## C₁₄H₁₉NO₅ (No. 2)
r2SCAN+rVV10 results
C 2p electron count per atom (filled states): 2.7
C 2p-band center vs. VBM (occupied states): -4.55 eV
H 1s electron count per atom (filled states): 0.7
H 1s-band center vs. VBM (occupied states): -4.86 eV
O 2p electron count per atom (filled states): 4.5
O 2p-band center vs. VBM (occupied states): -3.43 eV

## Mg₂NiTa₂O₈ (No. 15)
r2SCAN+U shifted to the HSE06 gap results
direct absorption onset at α = 1 μm⁻¹: 5.34 eV
calculated blueshift of the absorption onset from the bandgap: 0.42 eV
direct absorption onset at α = 10 μm⁻¹: 5.63 eV
linear absorption coefficient (direct transitions, 589 nm): 0.00 per μm
theoretical maximum power conversion efficiency of a 0.5 μm thick solar cell from direct absorption: 0.0 %

## Sc2GeTe (P63/mmc)
r²SCAN results
Sc 3d electron count per atom (filled states): 1.8
occupied Sc 3d band center relative to the Fermi level: -2.07 eV
Ge 4s electron count per atom (filled states): 1.5
occupied Ge 4s band center relative to the Fermi level: -8.14 eV
Ge 4p electron count per atom (filled states): 3.5
occupied Ge 4p band center relative to the Fermi level: -1.69 eV

## Pt₂Cu₃ (No. 12)
r²SCAN results
reflectance at 450 nm: 58 %
reflectance at 550 nm: 62 %
reflectance at 633 nm: 65 %
reflectance at 650 nm: 66 %

## SnVBr4 (P2/m)
r2SCAN+U+rVV10 results
Sn 5s electron count per atom (filled states): 2.0
Sn 5s-band center vs. VBM (occupied states): -5.77 eV
Sn 5p electron count per atom (filled states): 1.5
V 3d electron count per atom (filled states): 3.6
V 3d-band center vs. VBM (occupied states): -1.29 eV
Br 4p electron count per atom (filled states): 5.4

## Ag₂C₂O₅ (No. 1)
r²SCAN results
B0: 46 GPa

## BaGe₂Te₄ (No. 87)
r2SCAN+rVV10 results
unscreened free-electron (Drude) plasma energy: 2.73 eV
lowest principal unscreened plasma frequency: 2.20 eV
position of the lowest plasmon resonance: 11.77 eV
αs (opaque sample): 65 %
visible light transmission (VLT) through a 10 nm film: 41 %
width of the hyperbolic frequency range: 0.00 eV

## Hg₂Co₂O₂(SO₄)₂·H₂O (No. 57)
r2SCAN+U results
me*[010]: 0.49 m_0
electron effective mass along a: 0.50 m_0
electron mass parallel to the c-axis: 0.98 m_0

## CrSnSbO₆ (No. 102)
r2SCAN+U results
Vzz(Sb): -4.72 ×10²¹ V/m²
antimony electric field gradient (EFG) asymmetry parameter: 0.59
Sb NQCC (absolute value): 62.0 MHz
highest zero-field quadrupole resonance frequency of the Sb nuclei: 17.5 MHz

## Zr₇Te (No. 225)
r²SCAN results
calculated band gap in the presence of spin-orbit coupling: 0.00 eV

## Na₃TlCl₆ (No. 5)
r2SCAN+rVV10 shifted to the HSE06 gap results
direct absorption onset at α = 1 μm⁻¹: 3.89 eV
calculated blueshift of the absorption onset from the bandgap: 0.18 eV
direct absorption onset at α = 10 μm⁻¹: 4.04 eV
linear absorption coefficient (direct transitions, 589 nm): 0.00 per μm
theoretical maximum power conversion efficiency of a 0.5 μm thick solar cell from direct absorption: 0.1 %

## Mn₄GaAlC₂ (No. 187)
r²SCAN results
Al NQCC (absolute value): 9.36 MHz
highest zero-field quadrupole resonance frequency of the Al nuclei: 2.81 MHz
Vzz(C): 0.46 ×10²¹ V/m²
carbon electric field gradient (EFG) asymmetry parameter: 0.00

## SrPtAu₂In (No. 44)
r²SCAN results
B0: 84 GPa

## MnNiSb₂ (No. 164)
r²SCAN results
reflectance at 450 nm: 50 %
reflectance at 550 nm: 57 %
reflectance at 633 nm: 62 %
reflectance at 650 nm: 62 %

## Ba₄SbSe₂ (No. 141)
r2SCAN+rVV10 results
DOS at the Fermi level: 0.37 per eV per atom

## Sc₂Ru₃Si₅ (No. 72)
r²SCAN results
ε2 at 0.5 eV excluding the intraband (Drude) term: 29
ε2 at 0.75 eV excluding the intraband (Drude) term: 28
ε2 at 1 eV excluding the intraband (Drude) term: 24
ε2 at 1.25 eV excluding the intraband (Drude) term: 15
ε2 at 1.5 eV excluding the intraband (Drude) term: 16
ε2 at 2 eV excluding the intraband (Drude) term: 16